First-principles data

compound & symmetry & case & theory & result & experiment \\
\hline
HfNi$_2$Cu & I4/mmm & Zr-for-Hf substitution, 1 out of 8 & r2SCAN & density of states N(E) averaged over approximately E$_F$ ± 0.4 eV 0.391 states/eV per atom & - \\
chalcopyrite cadmium silicon phosphide & - & - & AM05 & computed largest gap near E$_F$ 1.317 eV; computed energy gap between occupied and unoccupied states 1.317 eV & band gap = 2.2 eV (chalcopyrite, 0 K) \\
CaLaPdAu(110) surface & F$\bar{4}$3m & d$_{slab}$ = 5.1 Å & rMS-RPBEl & work function Φ 2.4 eV & - \\
calcium zirconate & R3c & - & MS1 & m$_h$* (harmonic average over directions) 2.429 m₀ & - \\